First-principles data

the anatase polymorph of TiO2 with 1 Ga and 1 P incorporated substitutionally at Ti sites for every 8 formula units (space group P1, fully optimized lattice, most stable atomic arrangement found, axes referred to ideal anatase with a ≤ b) was studied in PBEsol on r2SCAN+rVV10 geometries (remark: this method missed its lab check), where its electronic contribution to the permittivity along a equals 5.98, its ion-clamped dielectric constant along b equals 5.53 and its optical permittivity ε∞ along c equals 4.78.
A C atom (in a molecule with no bond to the surface; bonded to 2 H, C and Si) of intact adsorbed (3-aminopropyl)triethoxysilane on silanol-terminated SiO2 (α-cristobalite, (101) face) with 4.9 single ≡Si–OH sites per nm² (0.61 nm⁻² coverage) was studied in HSE06 ΔSCF on r2SCAN+rVV10 geometries (remark: not checked against measurements), where its core-level C 1s binding-energy shift (relative to C bonded to 2 H, C and Si in gaseous APTES) equals 0.35 eV.
Within r2SCAN+rVV10, the band of the bend of SiH bonded to Ge and two Si (2 modes per cell) at the reacting site before the step SiH2Cl2(g) → SiH2Cl* + Cl* (at two bonded surface atoms (bare Ge and bare Ge)) on otherwise H-covered Si(110) (1.3 nm² cell) is found to have a lowest harmonic frequency in the band of 609 cm⁻¹ and a max. harmonic freq. in the band of 642 cm⁻¹.
Within DFT (PBEsol), ullmannite (nickel antimony sulfide) (r2SCAN lattice parameters and atomic positions) is found to have a ⟨vF⟩ of 3.44 ×10⁵ m/s.